Formula  Space group  System  Theory  Mean outward NN displacement Δr around the defect [Å]  Maximum atomic displacement in the host lattice [Å]
ScInN2  P4mm  neutral In-site vacancy (site 2 of 3), 48-atom cell  r2SCAN  0.120  0.158
In2PAs  Pca21  neutral P-site vacancy, 32-atom cell  r2SCAN  -0.052  0.718